{"formula": "Ti3RuSe6", "sg": "R-3", "xc": "HSE06", "calculated band gap [eV]": 0.16}
{"formula": "intermetallic CaMg9Ga3", "sg": "C2/m", "xc": "r²SCAN", "interband ε2 (3 eV)": 7.3, "interband ε2 (5 eV)": 1.9}